HSE06+D3 gives C5H4N2O2 in P21/m (-3% [010] uniaxial strain, lateral dimensions fixed) (remark: doubtful) a hole effective mass mh* harmonically averaged over directions of 6.371 m_e.
PBEsol gives Ga2Al4P3As3 in Pm (-1.5% equibiaxial strain in (001), other strain components zero) a hole effective mass mh* harmonically averaged over directions of 0.258 m_e, an E_strain of 6.213 meV/atom and an avg. in-plane stress (+ = tension) of -3.105 GPa.
PBEsol gives BaAl2ZrO6 in P4/mmm a hole effective mass mh* harmonically averaged over directions of 2.029 m_e.
r²SCAN+rVV10 gives Sn6H12N3OP in R3m (remark: doubtful) a hole effective mass mh* harmonically averaged over directions of 6.228 m_e.
HISS predicts that PbSnS2 in Amm2 ((001)-plane biaxial strain: +2%) has a hole effective mass mh* harmonically averaged over directions of 0.229 m_e.
rVV10 gives C4H12Ag2N4O8Pt in P21/c (1 GPa) (remark: doubtful) a hole effective mass mh* harmonically averaged over directions of 0.908 m_e.
rev-vdW-DF2 predicts that C4H8N3O4As in P1 (1 GPa) (remark: doubtful) has a hole effective mass mh* harmonically averaged over directions of 4.323 m_e.
vdW-DF gives SnSiO3 in Cmcm (remark: doubtful: it relaxed to a cell whose proportions differ from the given one's by over 8%) a hole effective mass mh* harmonically averaged over directions of 0.294 m_e.
PBEsol gives SrPb5Te6 in C2/m a hole effective mass mh* harmonically averaged over directions of 0.193 m_e.
r2SCAN gives AgGa2S3I in Cm (remark: doubtful) a hole effective mass mh* harmonically averaged over directions of 1.141 m_e.
HISS gives HgCoC4N4Se4 in I-4 (+1.6% equibiaxial strain in (001), other strain components zero) a hole effective mass mh* harmonically averaged over directions of 2.767 m_e and a largest local spin magnetic moment μ_spin of 2.626 μB.
PBEsol predicts that YLuO3 in Pnma ((100)-plane biaxial strain: -1.5%) has a hole effective mass mh* harmonically averaged over directions of 0.970 m_e, an E_strain of 5.191 meV/atom and an avg. in-plane stress (+ = tension) of -4.010 GPa.